Relaxed structures from a DFT study of the recoil ejection of F from the surface of a rearranged form of bare monoclinic HfO2(001), then modified (O replaced by 2 F: 8.5 per nm²)

They can include metastable forms, forms that only their symmetry keeps from distorting, and reference structures, such as a clean host or a free molecule. Many lattices were held, and may come from another functional. Learned potentials proposed many of the starting structures, and made any amorphous part.

A slab (18 F, 32 Hf and 55 O atoms), relaxed in r2SCAN with the first 24 atoms held:
105
Lattice="10.179 0 0 0 10.3684 0 0 0 25" pbc="T T F"
O 4.043 3.686 2
O 9.132 3.686 2
O 4.043 8.87 2
O 9.132 8.87 2
O 1.29 1.035 2.263
O 6.38 1.035 2.263
O 1.29 6.219 2.263
O 6.38 6.219 2.263
Hf 2.806 4.949 2.895
Hf 7.896 4.949 2.895
Hf 2.806 10.133 2.895
Hf 7.896 10.133 2.895
Hf 0.106 2.399 3.099
Hf 5.196 2.399 3.099
Hf 0.106 7.583 3.099
Hf 5.196 7.583 3.099
O 1.55 3.67 3.667
O 6.64 3.67 3.667
O 1.55 8.854 3.667
O 6.64 8.854 3.667
O 3.633 1.3 3.998
O 8.723 1.3 3.998
O 3.633 6.484 3.998
O 8.723 6.484 3.998
O 3.927 3.971 4.555
O 9.016 3.98 4.572
O 3.93 9.165 4.575
O 9.018 9.16 4.571
O 0.848 1.617 5.008
O 5.946 1.624 5.027
O 0.857 6.807 5.013
O 5.945 6.815 5.023
Hf 2.468 2.809 5.427
Hf 7.582 2.8 5.455
Hf 2.477 8 5.452
Hf 7.568 8.011 5.462
Hf 4.764 0.213 5.825
Hf 9.839 0.21 5.837
Hf 4.764 5.39 5.803
Hf 9.837 5.411 5.825
O 1.252 4.204 6.252
O 6.356 4.176 6.259
O 1.275 9.393 6.261
O 6.38 9.431 6.254
O 3.201 1.299 6.701
O 3.178 6.468 6.741
O 8.261 1.286 6.777
O 8.246 6.473 6.759
O 3.592 3.823 7.081
O 8.707 3.814 7.129
O 3.616 8.995 7.131
O 8.703 9.012 7.125
O 0.436 0.941 7.68
O 5.474 6.028 7.677
O 0.411 6.14 7.69
O 5.473 0.912 7.783
Hf 2.062 4.966 8.056
Hf 7.189 4.961 8.059
Hf 7.147 10.118 8.116
Hf 2.123 10.155 8.067
Hf 4.262 2.426 8.393
Hf 4.299 7.488 8.436
Hf 9.418 2.351 8.47
Hf 9.375 7.575 8.489
O 6.035 8.492 8.69
O 0.873 3.527 8.857
O 5.97 3.498 8.885
O 0.886 8.748 8.871
O 2.715 1.398 9.243
O 7.834 1.34 9.448
O 2.69 6.496 9.408
O 7.83 6.483 9.427
O 3.237 3.958 9.651
O 8.323 3.967 9.694
O 8.313 9.12 9.681
O 3.274 9.13 9.751
O 0.036 1.572 10.346
O 5.079 6.708 10.277
O 0.015 6.822 10.329
F 4.916 1.796 10.502
F 5.957 10.078 10.452
Hf 1.748 2.699 10.58
Hf 6.87 2.867 10.621
Hf 1.689 7.983 10.608
Hf 6.687 7.993 10.617
Hf 8.932 0.23 11.219
Hf 3.863 5.393 11.212
Hf 9.014 5.463 11.219
F 0.377 4.102 11.322
F 5.46 4.1 11.402
F 0.308 9.267 11.409
Hf 4.149 10.242 11.475
F 2.533 1.147 11.736
F 7.33 1.376 11.911
F 2.227 6.452 11.874
F 7.357 6.511 11.87
F 5.17 8.542 12.008
F 2.763 3.746 12.053
F 7.878 3.88 12.093
F 7.758 9.073 12.075
F 2.694 8.989 12.188
F 9.577 0.74 12.919
F 4.469 5.841 12.935
F 9.634 5.948 12.928
F 4.84 0.628 13.043
